DFT results

monoclinic Ba1 Pt4 Sr3 Te4 (space group C2/m), +0.5% uniaxial strain along [010] | DFT-r2SCAN | strain-induced change in total energy 0.144 meV/atom | σ (uniaxial, tension positive) 0.374 GPa
W3Cr3C2N4 (space group P3m1), on the lattice of Nb3Cr3C2N4 | MS-B86bl | density of electronic states g(E) within roughly 0.4 eV on either side of the Fermi level 0.484 states/eV per atom | DOS spin polarization near E_F 27.50 % | maximum local spin moment 2.867 Bohr magnetons